* wurtzite GaN with Nd on 25% of the cation sites, stress-free, one quasi-random Ga36Nd12N48 cell: PBEsol (remark: not checked against measurements) lattice constant a 3.367 Å, cell length c 5.358 Å
* α-cristobalite SiO2(101) slab with single (Q3) silanols at a coverage of 4.9 nm⁻², O atom (in CH3O3S; bonded to S, and to Si of the surface) of the adsorbed product of the step OH* + MeSO3H → O3SMe* + H2O, surface coverage 0.61 nm⁻²: r²SCAN+rVV10 (remark: the product may have lower forms) d_O-S 1.57 Å, bond length between adsorbate O and surface Si 1.66 Å, vertical offset Δz from the highest non-H atom of the pre-adsorption surface 0.1 Å
* bare Mo(110), trimethylindium adsorbed on a full inhibitor layer of aniline (bound by aniline → C6H6N* + ½ H2; 2.6 per nm²), 1.54 nm² cell: rev-vdW-DF2//r²SCAN+rVV10 (remark: not checked against measurements; its electronic state is in doubt) molecular adsorption energy (negative if bound) -0.66 eV
* gas-phase reaction cyclo[C(CH(CH3)2)CH2CH2CH(CH3)CH2CH] → cyclo[C(CH(CH3)2)CH2CH2CH(CH3)CHCH] + H: a collision-limit estimate on ωB97M-V//PBE0-D3(BJ) with Lindemann falloff (remark: not checked against measurements) log₁₀ k_ub (s⁻¹), upper bound at T = 300 °C and p(N2) = 100 Pa -14.9
* gaseous SiCl(OMe)3⁻, doublet, anion of: chlorotrimethoxysilane: ωB97X-D3(BJ) (remark: the ion is at best metastable) zero-point energy E_ZP 3.498 eV
* Si, interstitial Mn atom, global-minimum configuration found for each charge state: DD-r²SCAN trace of the relaxation volume tensor for q = +2, E_F at the VBM 9.9 Å3, relaxation volume at charge +2, Fermi level at the bottom of the conduction band 4.5 Å3, slope of defect formation energy vs. (001) biaxial tensile strain, charge state +2, Fermi level at VBM -78 meV/%, rate of change of formation energy with axial tensile strain, stress applied along [110] only, charge +2, electron chemical potential at the valence band maximum -36 meV/%
* gaseous AlMe(nPr), name: methyl(propyl)aluminium: PBE0-D3(BJ)//ωB97X-D3(BJ) AIE 5.90 eV
* reaction Ru(Me-amd)2(CO)2(g) + 5 CH3CH2OH(g) → Ru(s) + 5 CH3CHO(g) + 2 CH2CO(g) + 2 N2(g) + 6 CH4(g), Me-amd: N,N'-dimethylacetamidinate: ωB97M-V with measured sublimation enthalpies (remark: this method missed its lab check) change in enthalpy on reaction, ΔH, at 298 K 0.38 eV
* reduced-density amorphous InGaZnO4 (ρ = 5.53 g cm⁻³), O atom (bonded to 1 In, 1 Ga and 1 Zn; 2.75 Å from the defect) at an O vacancy (charge +2; the missing O was bonded to 2 In and 1 Zn; nearest metals In at 2.2 Å, In at 2.4 Å, Zn at 2.6 Å, Zn at 3.7 Å and Zn at 3.7 Å): r2SCAN (remark: not checked against measurements; a learned potential made the glass; without the cell's charged background, about 0.2 eV higher per unit of positive charge; with the core hole its sign may differ) O 1s BE shift (initial state only) vs. mean O BE of the defect-free film 0.15 eV, ΔE_B(O 1s, initial state) with respect to the same site in the defect-free cell 0.42 eV
* fluorinated (-111) facet of m-HfO2 carrying 18.3 F per square nanometre, ligand transfer F* + GeCl4 → Cl* + GeFCl3, which hands Cl to a top Hf atom (originally bonded to 5 F and 3 O), cell area 1.31 nm²: ωB97M-V//r²SCAN+rVV10 (remark: not checked against measurements; other bonds change too; the product has a lower form; the starting site has a lower form; the surface is metastable, as it has a lower form) reaction energy from the separated reactants to the separated products 1.32 eV, desorption energy of the volatile product 1.25 eV
* Al2O3/Al0.25Ga0.75N(0001) stack, Al atom (bonded to 1 F at 1.69 Å, 2 O at 1.74 to 1.81 Å and 1 N at 1.82 Å; bonded to the added F; 0.7 Å into the amorphous Al2O3 from the interface at the N face (000-1) of Al0.25Ga0.75N) at an O vacancy with added 2 F (charge 0; 1.2 Å into the amorphous Al2O3 from the interface at the N face (000-1) of Al0.25Ga0.75N) in a stack: HSE06 (remark: one small model of the interface; the glass has partly ordered) IAO atomic charge of aluminum in the electronic ground state 1.31 e
* polar Pca2₁ HfO2 containing Yb on 6.25% of cation sites together with compensating O-site vacancies on 1.56% of O sites, no applied stress, one quasirandom Hf30Yb2O63 supercell, single-domain homogeneous reversal, Pbcm-mediated, O crossing from one side of the cation planes to the other: LDA (remark: the same calculation in r2SCAN+rVV10 missed its lab check; real films switch at far lower fields) E_c,int from the path's maximum slope, forward direction 19.7 MV/cm, backward-switching intrinsic E_c, from the steepest gradient of the energy–polarization path 18.9 MV/cm
* β-Si3N4(0001) with 6.0 NH2 and 6.0 NH per nm², band of the twist of NH2 bonded to Hf and Si (mixed with the rock of NH2 bonded to Hf and Si; the lower in wavenumber of 2 such; one mode per cell) at the reacting site after the step N-HfCl3* + NH3 → N-HfCl2(NH2)* + HCl (earlier: HfCl4 binds at N-H and loses Cl as HCl), 1.5 nm² cell: r²SCAN+rVV10 (remark: such values missed their lab check in r2SCAN+rVV10; the product may have lower forms) harmonic frequency 943 cm⁻¹
* gaseous Ru(OH)2⁺, cation of: dihydroxoruthenium: ωB97M-V//ωB97X-D3(BJ) (remark: a ground state's spin is unsure) multiplicity of the most stable spin state 4
* hydrolytic cleavage of the silicon–oxygen bond of the SiO2 model compound Si(OSiH3)2(OH)-OSiH3 facilitated by aqueous H3PO4, 3 additional explicit waters, etchant concentration 1 mol/L, associative mechanism, alternative to the lowest-energy path located: ωB97M-V/C-PCM//B3LYP-D4 (remark: this method missed its lab check) activation free energy at 25 °C (largest rise from the reactants or any earlier minimum) 100.7 kJ/mol
* H-covered Ge(110), reaction H* + H* → H2(g) (recombinative desorption) at two bonded surface atoms (Ge-H and Ge-H), 1.36 nm² cell: rev-vdW-DF2//r²SCAN+rVV10 (remark: r2SCAN+rVV10 missed its lab check on barriers) forward reaction barrier, E_a,fwd 2.13 eV, ΔE‡_rev (adsorbed products) 1.24 eV